Q: What does DFT-PBE give for orthorhombic ordered In0.5Ga0.5Te in I222 ((001) plane strained biaxially by -1.2%)?
A: The calculated bandgap energy is 0.00 eV.

Q: What does DFT-PBE give for hexagonal ReZrB4 in P-6m2?
A: The calculated bandgap energy is 0.00 eV.

Q: What does r2SCAN+D3(BJ) give for WMoS3Se in P3m1 (+2.4% biaxial strain in the (0001) plane)?
A: The calculated bandgap energy is 0.59 eV.

Task: estimate the GLLB-SC result for monoclinic ordered AlP0.75As0.25 in Cm.
Answer: calculated bandgap energy 2.57 eV